Calculated properties

Within r2SCAN with a full core hole, an O atom (neighbours Zn at 1.89 Å (which has 4 O), Zn at 2.03 Å (4 O), Zn at 2.04 Å (3 O), In at 2.45 Å (6 O); 2.59 Å from the defect) at an O vacancy (charge 0; the missing O was bonded to 1 In and 3 Zn; nearest metals Zn at 1.6 Å, Zn at 1.8 Å, In at 1.9 Å, Zn at 2.5 Å and Ga at 3.3 Å) in amorphous InGaZnO<sub>4</sub> (a-InGaZnO<sub>4</sub>) (convolved with a 1 eV broadening function, energies calibrated on the observed peak of ZnO) (remark: such values missed their lab check; a learned potential made the glass) is found to have a photon energy at which the O K-edge absorption cross section first reaches 0.25 Mb of 531.40 eV, a center of mass of the O K-edge XAS spectrum between 528 and 548 eV of 538.39 eV, an energy position of peak 1 of 2 in the O K-edge X-ray absorption near-edge structure of 533.2 eV and an O K-edge photoabsorption peak location (no. 2 of 2) of 537.2 eV.